Calculated properties

| Crystal | Space group | Functional | Computed direct gap Eg,dir [eV] |
|---|---|---|---|
| LuAlNb2O8 | Cm | r²SCAN | 3.768 |
| BiGaIn2O6 | R3, rhombohedral | HSE06@PBE | 3.505 |